Calculated properties

Compound & Symmetry & Case & Theory & Remark & Result \\
\hline
MoAl5 & R-3c & Hg substituting for Al (next to 9 Al and 3 Mo), 1 in 40 & HSE06 & - & DOS within ~0.4 eV of E$_{F}$ 0.181 states/eV per atom \\
Y$_{8}$BTe$_{4}$S$_{3}$ & R$\bar{3}$m & C incorporated on the S sublattice (C$_{S}$), site fraction 1/6 & HSE12s & - & DOS within ~0.4 eV of E$_{F}$ 0.286 states/eV per atom \\
CuIr$_{2}$Ta & P4/mmm & Hf incorporated on the Ta sublattice (Hf$_{Ta}$), site fraction 1/8 & r2SCAN+SOC & doubtful: it includes the strain energy of another functional's geometry & substitution energy -1.1 eV \\
WTaN & P31m & - & PBEsol & - & bulk elastic modulus 325 GPa \\
Na3AlAs2 & Ibam & neutral As vacancy, 48-atom cell & PBEsol & - & calculated largest energy gap near the Fermi level 0.548 eV; calculated occupied-unoccupied gap 0.137 eV \\
Ge$_{2}$Si$_{3}$C$_{5}$ & Imm2 & 2D sheet, layer count 1 & rVV10 & - & DOS within ~0.2 eV of E$_{F}$ 0.136 states/eV per atom \\
ZrCuGa & P-6m2 & - & PBEsol & - & minimum optical phonon frequency ω$_{min}$ at the Γ point (imaginary modes negative) 128.7 cm^-1 \\
AlNiCoFe & F$\bar{4}$3m & Ru incorporated on the Co sublattice (Ru$_{Co}$), site fraction 1/8 & LDA & - & DOS within ~0.4 eV of E$_{F}$ 1.041 states/eV per atom; spin polarization near E$_{F}$ -55.25 %; highest spin moment of any atom 2.562 μ_B \\
CrPbCs$_{2}$Cl$_{6}$ & I4/m & - & PBEsol+DMFT & - & maximum PM-phase persistent d-shell moment 3.862 μ_B; largest instantaneous d-shell magnetic moment 3.922 μ_B \\
imiterite HgAg$_{2}$S$_{2}$ (010) & - & 7.9 Å thick film & r²SCAN & - & surface energy 0.5 J/m² \\
Hf3AlN2 & P63/mmc & Zn substituting for Al, 1 in 8 & HSE06 & - & DOS within ~0.4 eV of E$_{F}$ 0.313 states/eV per atom \\
Zn$_{2}$Cd$_{5}$S$_{6}$Se & R3m & neutral Se self-interstitial (Se$_{i}$), 42-atom simulation cell, with respect to the elemental phases & LDA & doubtful: it includes the strain energy of another functional's geometry & ΔE$_{f}$ 1.6 eV \\
PdPbCs$_{2}$Cl$_{6}$ & Fm$\bar{3}$m & neutral antisite Pb on the Pd sublattice (Pb$_{Pd}$), 40-atom host supercell & r²SCAN & - & DOS within ~0.4 eV of E$_{F}$ 0.280 states/eV per atom \\
InAlSe2 & P-1 & (010) surface, 10.1 Å film & r²SCAN & - & ionization potential 5.3 eV \\
Pt$_{2}$TiS$_{2}$Se$_{4}$ & P$\bar{3}$m1 & neutral S vacancy defect (Vac$_{S}$), 36-atom host supercell & r2SCAN+D3(BJ) & - & DOS within ~0.4 eV of E$_{F}$ 0.317 states/eV per atom \\
dibarium trisilicate (100) & P2$_{1}$/c & 12.4 Å thick film & HSE06 & - & surface energy 0.6 J/m² \\